Simulation summary

At the ωB97M-V//ωB97X-D3(BJ) level, the gas-phase dissociative ionization e⁻ + InMe(SH) → InMe + SH⁺ + 2 e⁻ (remark: not checked against measurements) shows a thermochemical threshold at 0 K of 12.22 eV.

At the B2GP-PLYP-D3(BJ)//ωB97X-D3(BJ) level, dissociative electron capture by gaseous BiOCl to give BiCl + O⁻ (remark: not checked against measurements) shows a thermochemical threshold at 0 K of 2.16 eV.

According to r²SCAN-D4//ωB97X-D3(BJ), the gas-phase dissociative electron attachment e⁻ + TiCl2Br → TiCl2 + Br⁻ (remark: not checked against measurements) has a thermochemical threshold at 0 K of 0.73 eV.

According to CCSD(T)//ωB97X-D3(BJ), the gas-phase dissociative ionization e⁻ + PbMe → Pb + CH3⁺ + 2 e⁻ (remark: not checked against measurements; an atom's spin-orbit lowering may be too small) has a thermochemical threshold at 0 K of 11.39 eV.

At the PBE0-D3(BJ)//ωB97X-D3(BJ) level, the gas-phase reaction e + InH(OH<sub>2</sub>) → H<sub>2</sub>O⁺ + InH + 2e (remark: not checked against measurements) shows a thermochemical threshold at 0 K of 12.68 eV.

According to PBE0-D3(BJ)//ωB97X-D3(BJ), dissociative electron capture by gaseous CH<sub>2</sub>FCH<sub>2</sub> to give C<sub>2</sub>H<sub>3</sub>F + H⁻ (parent molecule: 2-fluoroethyl radical) (remark: not checked against measurements) has a thermochemical threshold at 0 K of 0.87 eV.

According to ωB97M-V//ωB97X-D3(BJ), the gas-phase dissociative electron attachment e⁻ + SnCl4(NHMe2) → SnCl3(NHMe2)⁻ + Cl (remark: not checked against measurements) has a thermochemical threshold at 0 K of -0.01 eV.

According to B2GP-PLYP-D3(BJ)//ωB97X-D3(BJ), dissociative electron capture by gaseous GaH(OH<sub>2</sub>) to give Ga(OH<sub>2</sub>) + H⁻ (remark: not checked against measurements) has a thermochemical threshold at 0 K of 2.27 eV.

According to B2GP-PLYP-D3(BJ)//ωB97X-D3(BJ), the gas-phase dissociative electron attachment e⁻ + BH2(OSiMe3) → BH2⁻ + OSiMe3 (remark: not checked against measurements; a ground state's spin is unsure) has a thermochemical threshold at 0 K of 6.39 eV.

At the r²SCAN-D4//ωB97X-D3(BJ) level, the gas-phase dissociative electron attachment e⁻ + SnCl2(NMe2) → SnCl2⁻ + NMe2 (remark: not checked against measurements) shows a thermochemical threshold at 0 K of -0.56 eV.

At the CCSD(T)//ωB97X-D3(BJ) level, the gas-phase ion-pair formation e⁻ + In(acac) → In⁺ + acac⁻ + e⁻ (acac: acetylacetonato) (remark: not checked against measurements) shows a thermochemical threshold at 0 K of 6.89 eV.

According to B2GP-PLYP-D3(BJ)//ωB97X-D3(BJ), the gas-phase electron-impact dissociative ionization IrOBr<sub>4</sub> + e⁻ → Br⁺ + IrOBr<sub>3</sub> + 2e⁻ (remark: not checked against measurements) has a thermochemical threshold at 0 K of 12.52 eV.